Computed values

PBEsol predicts that Ti-doped orthorhombic Pbcn Hf0.5Zr0.5O2 with 12.5% of cation sites doped (clamped to the polar phase's (001) plane at -2% biaxial strain, in its own lowest orientation, one quasi-random Hf14Zr14Ti4O64 cell) (remark: not checked against measurements) has an energy relative to the polar o-phase (Pca2_1) film of 10.4 meV per formula unit.

r²SCAN+rVV10 gives α-PbO2-type TiO2 with 1 Ga for Ti and 1 Cl for O in 16 formula units (lowest arrangement found, stress-free) (remark: this method missed its lab check; the rutile cell can't hold a distortion that may lower it; these methods wrongly put other TiO2 phases below rutile; the α-PbO2-type cell's phonons weren't tested) an E − E_rutile of -5.7 meV per formula unit.